Calculated properties

crystal	space group	case	theory	result
Pt7Cu2	P-31m	-	LDA	density of states within about 0.4 eV of the Fermi level 1.104 states/eV per atom
Y5Ru4Ni	P4/mmm	(110) face, 9.5 Å thick layer	optB86b-vdW	work function 3.78 eV
ordered Hg0.25Zn0.75S0.75Se0.25	R3m	neutral V_Se, supercell size: 32 atoms, reference: pure elements	SevenNet-l3i5 (machine-learned potential)	defect formation energy 2.14 eV
Pd5Ni2	I4/mmm	Li_Ni, substituted fraction x = 1/10	PBEsol	substitution energy -0.41 eV